Formula, Space group, Functional, Result
Ce₂FS₃, Ibam, r²SCAN, first-neighbor distance r(Ce–F) 2.37 Å; first-neighbor distance r(Ce–S) 2.77 Å
La₅RuSn₂, Pbam, r²SCAN, first-neighbor distance r(La–Ru) 2.69 Å; first-neighbor distance r(La–Sn) 3.31 Å
CuPt₃Rh₂, P4/mmm, r²SCAN, first-neighbor distance r(Pt–Cu) 2.65 Å; first-neighbor distance r(Rh–Pt) 2.74 Å
Cl₆NaTeTl, P3̄1c, r²SCAN+rVV10, first-neighbor distance r(Te–Cl) 2.56 Å; first-neighbor distance r(Na–Cl) 2.77 Å; first-neighbor distance r(Tl–Cl) 3.13 Å
HfLi₂O₄Rb₂, C2/m, r²SCAN, first-neighbor distance r(Li–O) 1.89 Å; first-neighbor distance r(Hf–O) 2.09 Å; first-neighbor distance r(Rb–O) 2.92 Å
La8As3Te4S, R-3m, r²SCAN+rVV10, first-neighbor distance r(La–S) 3.00 Å; first-neighbor distance r(La–As) 3.02 Å; first-neighbor distance r(La–Te) 3.26 Å
RuVZr, Imma, r²SCAN, first-neighbor distance r(V–Ru) 2.56 Å; first-neighbor distance r(Zr–Ru) 2.93 Å
Au₃InPd₂, Fddd, r²SCAN, nearest-neighbour spacing d(Au–Au) 2.86 Å; first-neighbor distance r(Pd–Au) 2.87 Å; first-neighbor distance r(Pd–In) 2.87 Å